DFT results

r²SCAN gives CaCu(AsO4)(OH) in P212121 an electron density of states mass of 4.3 m_e, an effective density of conduction states at 300 K of 2.3e+20 per cm³, a distance to the next conduction band of its spin of 0.02 eV, a hole mass of 5.1 m_e, a hole density of states mass of 5.0 m_e and an effective density of valence states at 300 K of 2.8e+20 per cm³.
r²SCAN gives 193Ir Mössbauer spectroscopy of Zn5Ir2Rh in I4/mmm an isomer shift against Ir metal (Ir) of -1.00 mm/s.
r²SCAN gives ZrNiSi in P21/m a unscreened plasma energy of free electrons of 1.62 eV, a least unscreened plasma energy over polarisations of 1.07 eV, a lowest plasmon of 18.24 eV, a sunlight absorbed by an opaque piece of 47 %, a daylight through a 10 nm film of 23 % and a width of hyperbolic range of 0.00 eV.
r2SCAN+rVV10 predicts that C16H12BrNO5S in P-1 has a formation energy of -0.23 eV per atom.